Simulation summary

Compound; Symmetry; System; Functional; Result
gallium(III) nitride; -; Ga-site B adjacent to Ga-site Sc, charge +1, spin 1/2, about Cs symmetry, nucleus: B with 3 N at 1.49 to 1.53 Å, part of the defect, 2.82 Å from the atom with the most spin; hybrid DFT (HSE06); "CQ(¹¹B) 3.58 MHz; quadrupole asymmetry parameter 0.08; site spin magnetisation (Voronoi-cell integration) -0.001 electrons; net p-electron spin within the atom's projector augmented-wave sphere -0.004 electrons"
h-BN; P63/mmc; C on N's site next to Si on B's site, at the measured lattice, charge +1, spin 1/2, about Cs symmetry, nucleus: B with 2 N at 1.43 to 1.44 Å and 1 C at 1.51 Å, 1.51 Å from the atom with the most spin, mean of 2 alike; hybrid DFT (HSE06); "CQ(¹¹B) 4.06 MHz; quadrupole asymmetry parameter 0.09; site spin magnetisation (Voronoi-cell integration) 0.026 electrons; s-orbital spin population in the atom's PAW sphere -0.004 electrons"